{"compound": "cubic HfAuAl", "space_group": "No. 216", "method": "LAK", "harmonic mean of the directional hole effective masses [m0]": 0.836}
{"compound": "monoclinic BaSr2CaTe4", "space_group": "No. 10", "method": "MGGAC", "harmonic mean of the directional hole effective masses [m0]": 0.445}
{"compound": "Zn2Cl3Br", "space_group": "Pmm2", "method": "MGGAC", "remark": "doubtful", "harmonic mean of the directional hole effective masses [m0]": 1.480}
{"compound": "MgHgTe2", "space_group": "C2/m", "method": "DFT-r2SCAN", "remark": "doubtful", "harmonic mean of the directional hole effective masses [m0]": 0.570}
{"compound": "SrZnOS", "space_group": "P63mc", "method": "DFT-r2SCAN", "harmonic mean of the directional hole effective masses [m0]": 0.625}
{"compound": "trigonal MgZn2Se3", "space_group": "No. 156", "method": "rSCAN", "harmonic mean of the directional hole effective masses [m0]": 0.350}
{"compound": "tetragonal Sr3ZnN2O", "space_group": "No. 123", "method": "DFT (LDA)", "harmonic mean of the directional hole effective masses [m0]": 0.655, "Hill-averaged shear modulus GH [GPa]": 49.03, "Young's modulus (Voigt–Reuss–Hill average) [GPa]": 124.1, "elastic constant C11 [GPa]": 154.3, "elastic constant C12 [GPa]": 49.35}
{"compound": "trigonal BaCa2Br6", "space_group": "No. 162", "method": "DFT-r2SCAN", "harmonic mean of the directional hole effective masses [m0]": 2.640}
{"compound": "tetragonal BAl4As5", "space_group": "No. 82", "method": "TASK", "harmonic mean of the directional hole effective masses [m0]": 0.272}
{"compound": "tetragonal SrCaMo2O8", "space_group": "No. 82", "method": "revTPSS", "harmonic mean of the directional hole effective masses [m0]": 2.309}
{"compound": "rhombohedral CaZrO3", "space_group": "No. 148", "method": "DFT (LDA)", "remark": "doubtful", "harmonic mean of the directional hole effective masses [m0]": 2.494}
{"compound": "orthorhombic Pb2BiInS5", "space_group": "No. 36", "method": "GAM", "remark": "doubtful: it relaxed to a cell whose proportions differ from the given one's by over 8%", "harmonic mean of the directional hole effective masses [m0]": 1.219}
{"compound": "Ba2CaSrNb2O9", "space_group": "P-3m1", "method": "EV93", "remark": "doubtful", "harmonic mean of the directional hole effective masses [m0]": 1.996}
{"compound": "monoclinic Cs2Cd2SPo2", "space_group": "No. 12", "method": "DFT-PBEsol", "harmonic mean of the directional hole effective masses [m0]": 0.339, "Hill-averaged shear modulus GH [GPa]": 8.15, "Young's modulus (Voigt–Reuss–Hill average) [GPa]": 20.92, "ν (Hill average)": 0.283, "isotropic aggregate VP [km/s]": 2.144}
{"compound": "orthorhombic Ga2Al4P3As3", "space_group": "No. 25", "method": "revTPSS", "harmonic mean of the directional hole effective masses [m0]": 0.274}
{"compound": "monoclinic SrSnHgO2I2", "space_group": "No. 8", "method": "DFT-PBEsol", "harmonic mean of the directional hole effective masses [m0]": 0.877, "Hill-averaged shear modulus GH [GPa]": 16.82, "Young's modulus (Voigt–Reuss–Hill average) [GPa]": 43.61, "ν (Hill average)": 0.296, "isotropic aggregate VP [km/s]": 2.953}
{"compound": "cubic InPO4", "space_group": "No. 216", "method": "DFT (LDA)", "remark": "doubtful", "harmonic mean of the directional hole effective masses [m0]": 4.008}
{"compound": "MgZn3S2Te2", "space_group": "Amm2", "method": "SCAN+rVV10", "harmonic mean of the directional hole effective masses [m0]": 0.343}
{"compound": "Ca3Hf2ZrO9", "space_group": "Cmmm", "method": "DFT-r2SCAN", "remark": "doubtful", "harmonic mean of the directional hole effective masses [m0]": 1.350}
{"compound": "triclinic Hf3Se2S3Te", "space_group": "No. 1", "method": "MN12-L", "harmonic mean of the directional hole effective masses [m0]": 0.373}
{"compound": "Li3TaS4", "space_group": "P-43m", "method": "DFT-r2SCAN", "harmonic mean of the directional hole effective masses [m0]": 2.031}
{"compound": "trigonal Sr2PbS3", "space_group": "No. 164", "method": "WC", "harmonic mean of the directional hole effective masses [m0]": 0.438}
{"compound": "hexagonal SrCaOTe", "space_group": "No. 186", "method": "DFT-PBEsol", "harmonic mean of the directional hole effective masses [m0]": 0.683, "Hill-averaged shear modulus GH [GPa]": 18.32, "Young's modulus (Voigt–Reuss–Hill average) [GPa]": 48.16, "elastic constant C11 [GPa]": 59.65, "elastic constant C12 [GPa]": 31.55}
{"compound": "tetragonal LiAg4F5", "space_group": "No. 87", "method": "DFT-r2SCAN", "remark": "doubtful", "harmonic mean of the directional hole effective masses [m0]": 2.170}